First-principles data

| Compound | Symmetry | Case | Functional | IP [eV] |
|---|---|---|---|---|
| Hf2S4Se2Zr | - | vanadium-for-zirconium substitution in a sheet, 1/4 substitution | DFT-r2SCAN | 6.4 |
| Br2Cl4Cs2S(101) surface | I4/mmm, tetragonal | 11.9-Å-thick slab | HSE03 | 6.4 |
| CrLa2O6(001) surface | C2/c, monoclinic | 16.0-Å-thick slab | BEEF-vdW | 5.4 |
| ordered Hg0.5Zn0.5S(100) surface | Pmn21, orthorhombic | 9.8-Å-thick slab | DFT-HSE06 | 6.4 |